2×1-reconstructed (100) face of silicon with one hydrogen atom chemisorbed on every dimer atom, band of the bend of CH bonded to two C (mixed with the C-C stretch of CH bonded to two C; the 3rd highest in wavenumber of 7 such; 2 modes per cell) at the reacting site after the step Si-H* + CoCp2 → Si-C5H5* + CoH(C5H5), 1.2 nm² surface cell; GGA-PBEsol (remark: not checked against measurements; the product may have lower forms); IR intensity per cell from the dynamic dipole normal to the surface: 3.3 km/mol
α-cristobalite SiO2(101) with 4.9 single silanols per nm², band of the bend of OH bonded to Si (one mode per cell) at the reacting site before the step Mg-O-H* + Hf(NMe2)4 → Mg-O-Hf(NMe2)3* + HNMe2 (earlier: MgCp2 binds at O-H and loses Cp as CpH, then H2O replaces the grafted group's Cp with OH, releasing CpH), 1.6 nm² cell; rev-vdW-DF2 (remark: not checked against measurements; other bonds also changed, which the equation doesn't show); IR intensity per cell from the dynamic dipole normal to the surface: 54 km/mol
amorphous InGaZnO4 with 6.9 OH per nm², band of the O-H stretch of OH bonded to two Zn (one mode per cell) at the reacting site before the step O-H* + O-ZnEt* → (O)2Zn* + C2H6 (earlier: ZnEt2 binds at O-H and loses Et as C2H6), 1.2 nm² cell; rev-vdW-DF2 (remark: not checked against measurements; one small patch, and a learned potential made the glass); IR intensity per cell from the dynamic dipole normal to the surface: 13 km/mol
β-Si3N4(0001) with 6.0 NH2 and 6.0 NH per nm², band of the antisymmetric Si-C stretch of CH3 bonded to Si (mixed with the rock of CH3 bonded to Si; skeletal bend at Si bonded to two C, Cl and N; one mode per cell) at the reacting site after the step N-H* + SiMe3Cl → N-SiMe2Cl* + CH4, 1.5 nm² cell; GGA-PBEsol (remark: not checked against measurements; the product may have lower forms; rough, from few k-points); total in-plane IR intensity per cell (both components added): 130 km/mol
Ru(0001), with a quarter layer of O in hcp hollows (2×2), band of the symmetric Ru-O stretch of O bonded to three Ru and Ti (the higher in wavenumber of 2 such; one mode per cell) at the reacting site after the step TiCl4 → TiCl3* + Cl*, 1.0 nm² cell; r2SCAN+rVV10 (remark: not checked against measurements; the product may have lower forms); IR intensity per cell from the dynamic dipole normal to the surface: 4.8 km/mol
bare buckled-dimer Ge(100)-p(2×2) surface, band of the torsion of CH3 bonded to N (4 modes per cell) at the reacting site after the step Hf(NEtMe)4 → Hf(NEtMe)3* + NEtMe*, 1.3 nm² surface cell; rev-vdW-DF2 (remark: not checked against measurements; the product may have lower forms); IR intensity per cell from the dynamic dipole normal to the surface: 1.7 km/mol
pristine β-Ga$_{2}$O$_{3}$(010), band of the Hf-Cl stretch of Cl bonded to Hf (one mode per cell) at the reacting site after the step HfCl4 → HfCl3* + Cl*, 1.4 nm² surface cell; rev-vdW-DF2 (remark: not checked against measurements; other bonds also changed, which the equation doesn't show; the product may have lower forms); IR intensity per cell from the dynamic dipole normal to the surface: 16 km/mol
α-Al$_{2}$O$_{3}$(0001) (hydroxylated, bridging OH: 15.3 nm⁻²), band of the bend of OH bonded to two Al and Ru (the lower in wavenumber of 2 such; one mode per cell) at the reacting site after the step Ru(chd)(CO)3 → Ru(chd)(CO)2* + CO (chd = 1,3-cyclohexadiene), 1.4 nm² surface cell; GGA-PBEsol (remark: not checked against measurements; the product may have lower forms); IR intensity per cell from the dynamic dipole normal to the surface: 0.7 km/mol
hydroxylated m-HfO$_{2}$($\bar{1}$11) surface (OH coverage: 2.3 nm⁻² terminal, 2.3 nm⁻² bridging), band of the antisymmetric Hf-O stretch of O bonded to two Hf and Mo (one mode per cell) at the reacting site before the step O-MoF5* + H2O → O-MoF4(OH)* + HF (earlier: MoF6 binds at O-H and loses F as HF), 1.3 nm² surface cell; r2SCAN+rVV10 (remark: not checked against measurements; other bonds also changed, which the equation doesn't show); IR intensity per cell from the dynamic dipole normal to the surface: 6.8 km/mol
Mo(110) with a (2×1) half-layer of O in threefold hollows, band of the in-plane vibration of H bonded to three Mo (mixed with the up-and-down vibration of H bonded to three Mo; the higher in wavenumber of 2 such; one mode per cell) at the reacting site after the step H2O → OH* + H* (H2O dissociates at a bond to H), 1.1 nm² surface cell; r2SCAN+rVV10 (remark: not checked against measurements; the product may have lower forms); IR intensity per cell from the dynamic dipole normal to the surface: 1.0 km/mol
OH-functionalized 4H-SiC(0001) with one group per top-layer Si atom, band of the torsion of OH bonded to Si (mixed with the bend of OH bonded to Hf and Si; one mode per cell) at the reacting site after the step O-H* + HfCl4 → O-HfCl3* + HCl, 1.0 nm² surface cell; GGA-PBEsol (remark: not checked against measurements; an idealized termination; the product may have lower forms); IR intensity per cell from the dynamic dipole normal to the surface: 0.4 km/mol
bare Ir(111) surface, band of the antisymmetric Si-C stretch of CH3 bonded to Si (mixed with the rock of CH3 bonded to Si; 2 modes per cell) at the reacting site before the step SiMe3* → SiMe2* + Me* (earlier: SiMe3(NMe2) dissociates at its bond to NMe2), 1.0 nm² surface cell; r2SCAN+rVV10 (remark: not checked against measurements); IR intensity per cell from the dynamic dipole normal to the surface: 0.2 km/mol
bare Pt(111), band of the symmetric Pt-O stretch of O bonded to three Pt (mixed with the Pt-O stretch of O bonded to Pt and Ru; one mode per cell) at the reacting site after the step RuO4 → RuO3* + O*, 1.1 nm² cell; rev-vdW-DF2 (remark: not checked against measurements; the product may have lower forms); IR intensity per cell from the dynamic dipole normal to the surface: 1.8 km/mol
Si$_{0.5}$Ge$_{0.5}$(100)-(2×1) at 1 ML H coverage (one H on each dimer atom), band of the rock of CH2 bonded to C and N (mixed with the rock of CH3 bonded to C; 2 modes per cell) at the reacting site after the step Si-H* + Hf(NEtMe)4 → Si-Hf(NEtMe)3* + HNEtMe, 1.2 nm² surface cell; GGA-PBEsol (remark: not checked against measurements; one random arrangement of the alloy; the product may have lower forms); IR intensity per cell from the dynamic dipole normal to the surface: 0.6 km/mol